First-principles data

Task: estimate the PBE+D3(BJ) result for the (010) surface of In2GaP2As (space group Imm2) (8.3 Å film).
Answer: EA 4.08 eV

Task: estimate the PBE result for an atomically thin sheet of InTe.
Answer: EA 4.03 eV

Q: What does PBE give for a (010) slab of Sn3GeSi2 (space group Imm2, #44) (H-passivated thin film, t = 4.3 Å)?
A: The EA is 3.90 eV.

Task: estimate the PBE result for a (11-20) slab of GaAl2P2As (space group P3m1, #156) (slab thickness = 5.9 Å).
Answer: EA 4.94 eV

Task: estimate the PBE+D3(BJ) result for a (101) slab of LaBiOSe2 (space group P4/nmm, #129) (slab thickness = 7.9 Å).
Answer: EA 4.18 eV

Q: What does PBE+D3(BJ) give for an atomically thin sheet of Ge5SiP6 (space group Cm, #8) (layer number N = 1)?
A: The EA is 3.99 eV.

Task: estimate the PBE+D3(BJ) result for an atomically thin sheet of InGaSSe (space group R3m, #160) (2 ML).
Answer: EA 4.66 eV

Q: What does r2SCAN give for a (001) slab of ordered Si0.5Sn0.5 (space group Pmma, #51) (H-passivated thin film, t = 12.2 Å)?
A: The EA is 4.05 eV.

Q: What does LDA give for a (110) slab of cubic GaSb (slab thickness = 10.8 Å)?
A: The EA is 4.29 eV.
Measurements on it find an electron affinity of 4.06 eV (single crystal, (110) face, photoelectric threshold minus gap).

Task: estimate the PBE+D3(BJ) result for a (11-20) slab of Ge2SiC (space group R3m, #160) (slab thickness = 3.5 Å).
Answer: EA 4.13 eV

Q: What does PBEsol give for the (100) surface of SnSi3 (space group P2/m) (17.1 Å film, hydrogen-capped)?
A: The EA is 4.09 eV.

Q: What does PBE give for the (11-20) surface of KYS2 (space group R-3m) (4.1 Å film)?
A: The EA is 2.30 eV.